When NaO [P-62m] is calculated with HSE06 hybrid DFT, the calculated band gap is 3.96 eV.

We ran HSE06 hybrid DFT on antifluorite Mg2C and found that its calculated band gap is 1.40 eV.

We ran r2SCAN+D4 on ordered In0.2Ga0.8P0.2As0.8 [R3m] and found that its calculated band gap is 0.61 eV.

When K2InH5 [P4/mmm] is calculated with GW (G0W0 from HSE06), the calculated band gap is 3.55 eV.

When Zn6Se5O [Pm] is calculated with AM05, the calculated band gap is 0.32 eV.

We ran r2SCAN meta-GGA on TiNiGa [P-62m] ((10-10) in-plane biaxial strain of -1%) and found that its calculated band gap is 0.00 eV.

When Rb2Sb2STeSe2 [P1] is calculated with DD-PBE0, the calculated band gap is 2.26 eV.

When Hg3TeS2 [C2] (at the lattice parameters of Cd3TeS2) is calculated with HSE06 hybrid DFT, the calculated band gap is 1.46 eV.

We ran HSE06 hybrid DFT on Al2O3 [R-3] and found that its calculated band gap is 7.90 eV. Experimentally, Al2O3 (phase not stated) has a band gap of 8.7 eV (approximate value).

When Cs2Li2SnO4 [C2/m] (on the lattice of Rb2Li2SnO4) is calculated with TM, the calculated band gap is 3.40 eV.

We ran r2SCAN meta-GGA on LaCu4In [F-43m] ((001) in-plane biaxial strain of -1%) and found that its calculated band gap is 0.00 eV.

We ran HISS on Mo2W5 [R-3m] (at the lattice parameters of Ti2W5) and found that its calculated band gap is 0.00 eV.